* amorphous InGaZnO_x (In/Ga/Zn molar ratio 2/1/3), O atom (bonded to 3 In and 1 Zn; 3.89 Å from the defect) at interstitial H (charge -1; as a hydroxyl; nearest metals Zn at 2.2 Å, In at 2.4 Å, In at 2.6 Å, Zn at 2.7 Å and Zn at 2.8 Å): r²SCAN (remark: not checked against measurements; a learned potential made the glass; it may ionize in a larger cell; metals trap two of the electrons, and in HSE06 such forms are almost never as stable as charge +1; without the cell's charged background, about 0.2 eV higher per unit of positive charge; with the core hole its sign may differ) initial-state O 1s binding-energy shift (relative to its element's mean in the defect-free film) 0.19 eV, initial-state O 1s binding-energy shift (relative to the same atom without the defect) 0.11 eV